gaseous WClBr2⁻, quintet, anion of: dibromochlorotungsten
functional: ωB97X-D3(BJ)
W–Cl separation: 2.355 Å
center-to-ligand W-Br separation: 2.512 Å
bond angle ∠(Br–W–Br): 93 deg
smallest Br–W–Cl valence angle: 133 deg
largest angle subtended at W by Br and Cl: 134 deg

alpha-Al2O3 [R-3c], vacancy of Al, charge -1, spin 1, about C1 symmetry, nucleus: Al with 6 O at 1.76 to 2.08 Å, 1.94 Å from the atom with the most spin, mean of 2 alike
functional: HSE06 hybrid DFT
remark: the isotropic part lacks core polarization
isotropic component of the aluminum-27 hyperfine interaction: -7.70 MHz
axial part b of the aluminum-27 hyperfine interaction (A∥ = A_iso + 2b): 0.66 MHz

the gas-phase ligand exchange Al(CH3)2Cl + Si2H6 → AlH(CH3)Cl + CH3SiH2SiH3
functional: r2SCAN-D4//ωB97X-D3(BJ)
remark: not checked against measurements
enthalpy of activation at 298 K (singlet pathway, from separated reactants): 82.4 kJ/mol

AlN (wurtzite), Ca content 12.5% and Si content 12.5% of cation sites, stress-free, one quasi-random Al36Ca6Si6N48 cell
functional: DFT-LDA
remark: the same calculation in r2SCAN+rVV10 missed its lab check
high-frequency dielectric constant perpendicular to the c axis: 4.74
ε_∞ parallel to c: 4.88